Simulation summary

Ir2Ni3Cu3Al8 [P4mm], Zn substituting for Cu (next to 8 Al, 1 Cu and 5 Ir), 1 in 6 by optPBE-vdW => density of states within about 0.4 eV of the Fermi level 0.334 states/eV per atom
BaH4O3 [Pmc21], neutral H vacancy (site 3 of 3), 32-atom cell, from the pure elements by vdW-DF (remark: doubtful: it includes the strain energy of another functional's geometry) => formation energy 2.7 eV